Within r2SCAN+U, NaTl2MoF6 [Fm-3m] is found to have a bulk modulus K of 50 GPa.
Within r²SCAN, Cu2 Hf1 S4 Tl2 [No. 12] is found to have an electron occupation of the 3p subshell per sulfur atom of 4.8 and a S 3p-band center vs. VBM (occupied states) of -3.73 eV.
Within r²SCAN, Am1 F15 Pb6 [No. 160] is found to have an onset of opposite-spin states below the top of the valence band of 1.65 eV and a CBM offset between the two spin channels of 2.54 eV.
Bi12 Co1 O20 [No. 197] was studied in r2SCAN+U, where its electron occupation of the 6s subshell per bismuth atom equals 1.7, its Bi 6s-band center vs. VBM (occupied states) equals -8.29 eV, its electron occupation of the 6p subshell per bismuth atom equals 1.4, its Bi 6p-band center vs. VBM (occupied states) equals -3.51 eV, its electron occupation of the 3d subshell per cobalt atom equals 6.7 and its Co 3d-band center vs. VBM (occupied states) equals -5.09 eV.
Ir1 Li1 Lu2 [No. 225] was studied in r²SCAN, where its mean atomic volume equals 19.3 Å³ per atom.
Within r2SCAN+rVV10, Cs1 Na1 Sb1 Tl1 [No. 160] is found to have a dNN(Na–Sb) of 3.00 Å, a dNN(Na–Tl) of 3.32 Å and a dNN(Cs–Tl) of 3.90 Å.
Cu1 Ga1 Pt1 [No. 12] was studied in r²SCAN, where its L* value equals 79, its a* value equals 4, its colour coordinate b* equals 9 and its C* equals 10.
C4 N3 O1 Zr8 [No. 166] was studied in r²SCAN, where its unsigned quadrupole coupling constant (QCC) of N equals 0.279 MHz and its frequency of the uppermost N NQR line equals 0.257 MHz.